Computed values

4H-polytype SiC(0001) carrying one H on every surface Si atom, reaction Si-H* + ZnEt2 → Si-ZnEt* + C2H6 (ligand exchange on a hydrogen-ended surface), calculated in a cell of 0.98 square nanometers by rev-vdW-DF2//r2SCAN+rVV10 (remark: not checked against measurements; on the hexagonally stacked one of this polytype's two terraces) => activation energy from the adsorbed state 1.68 eV, saddle-point energy relative to the reactant asymptote 1.29 eV, reverse barrier from the adsorbed products 2.28 eV, overall kinetic barrier (largest E<sub>later</sub> − E<sub>earlier</sub> over all pairs of states, counting desorption) 1.68 eV